First-principles data

LDA run on GeF2 (Pnma), -0.75% biaxial strain in the (001) plane finished: m_e* = 1.00 m₀
PBEsol run on LuScSi2O7 (C2), +3% biaxial strain in the (001) plane finished: m_e* = 0.98 m₀
PBE run on ordered GeZr0.5Ti0.5O4 (P2), +1.5% biaxial strain in the (001) plane finished: m_e* = 1.94 m₀
PW91 run on ordered Ca0.5Sr0.5SnO3 (P4/mmm) finished: m_e* = 0.20 m₀
LDA run on ordered Sn0.75Si0.25SSe (P-3m1) (remark: doubtful: the gap is so narrow that the bands may be inverted) finished: m_e* = 0.41 m₀
LDA run on ordered W0.75Mo0.25S1.5Se0.5 (P3m1), +3% uniaxial strain along [11-20] finished: m_e* = 0.62 m₀
PBEsol run on Na2SnCSiO7 (P2_1/m) finished: m_e* = 0.59 m₀
PBE+D3 run on ordered In0.75Al0.25N (Pm), -1.5% biaxial strain in the (100) plane finished: m_e* = 0.09 m₀